Computed values

HfFeCsS3 (P-1, triclinic) was studied in DFT (r2SCAN), where its Cs 5p orbital occupancy per atom equals 6.0, its band center ε_5p − E_VBM of occupied Cs states equals -9.57 eV, its Fe 3d orbital occupancy per atom equals 6.6, its band center ε_3d − E_VBM of occupied Fe states equals -2.61 eV, its Hf 5d orbital occupancy per atom equals 2.7 and its S 3p orbital occupancy per atom equals 4.8.

Cr2(PO4)3 (P21/c) was studied in r2SCAN+U, where its nearest-neighbour bond length d(P–O) equals 1.51 angstrom and its nearest-neighbour bond length d(Cr–O) equals 1.83 angstrom.